- monoclinic Ba₂CN₂I₂ in C2/m: PET-OMAD-S (machine-learned potential) shear modulus (Hill average) 8.12 GPa, Young's modulus (Hill average) 22.26 GPa, Poisson's ratio (Hill average) 0.370, longitudinal speed of sound in a polycrystal 2.904 km/s, transverse speed of sound in a polycrystal 1.319 km/s, elastic Debye temperature 144.3 K
- cubic Ba₄N₃F in Pm3̄m: r2SCAN meta-GGA density of states within about 0.2 eV of the Fermi level 1.358 states/eV per atom
- monoclinic Sn₃SSe₂ in C2/c: PET-OMat-S (machine-learned potential) formation energy -0.4 eV/atom
- CuGaCl4 in I-4: HSE06 hybrid DFT calculated band gap 3.9 eV
- orthorhombic MgCrO₄ in Cmcm: DFT (PBEsol) bulk modulus 67 GPa
- MgSr2Al7 in P-4m2: HSE06 hybrid DFT (remark: doubtful: it includes the strain energy of another functional's geometry) formation energy -0.2 eV/atom
- δ′-Ti₂N, -3% (100) biaxial strain, out-of-plane dimension fixed: DFT (PBEsol) density of states within about 0.2 eV of the Fermi level 0.430 states/eV per atom, energy relative to the unstrained cell 34.31 meV/atom, mean in-plane stress, positive in tension -15.94 GPa
- rhombohedral Sc₅Y₃N₈ in R3̄m: r2SCAN0 calculated band gap 1.9 eV
- tetragonal Au₃AsTe₄ in I4̄2m, fixed Cu₃AsTe₄ cell: DFT (PBEsol) (remark: without LO-TO splitting) highest zone-center phonon 231 cm-1
- orthorhombic Na₃TlI₄ in Cmmm: r2SCAN meta-GGA formation energy -1.4 eV/atom
- hexagonal LiAuSi₂ in P6̄m2: r2SCAN meta-GGA density 3.467 g/cm³, mean distance to the nearest neighbour 2.326 Å, lattice constant a 4.635 Å, lattice constant c 6.696 Å, mean distance from the Si site to its first shell of neighbours 2.060 Å
- tetragonal Hf₃RuCd₂ in P4/mmm: DFT (PBEsol) volume 19 Å³/atom